DFT results

[r2SCAN molecular dynamics] HfO2, O PKA, baddeleyite structure, monoclinic angle β = 99°, a < b < c, 0 K, cell size 192 atoms, knock-on atom 3-coordinated by hafnium, initial momentum tilted about 3° from [001] and 69° from one of its outward bond vectors, recoil axis offset 1.0 Å from the oxygen atom 2.6 Å ahead: farthest excursion of the struck atom (after a recoil of 11.9 eV) = 2.06 Å, farthest excursion of the struck atom (after a recoil of 14.3 eV) = 2.28 Å, farthest excursion of the struck atom (after a recoil of 17.2 eV) = 2.54 Å, farthest excursion of the struck atom (after a recoil of 20.6 eV) = 3.31 Å, farthest excursion of the struck atom (after a recoil of 22.6 eV) = 4.08 Å
[DD-r2SCAN] quartz (O2Si) in P3_221, complex of carbon on the silicon site and tin on the silicon site, ground-state structure at each charge state q (remark: the supercell may bias an open shell's anisotropy; not checked against measurements): lowest principal value of the elastic dipole (positive if it expands the crystal) (charge +1, Fermi level at the valence band top) = -7.2 eV, middle principal value of the elastic dipole (positive if it expands the crystal) (charge +1, Fermi level at the valence band top) = 0.6 eV, highest principal value of the elastic dipole (positive if it expands the crystal) (charge +1, Fermi level at the valence band top) = 6.3 eV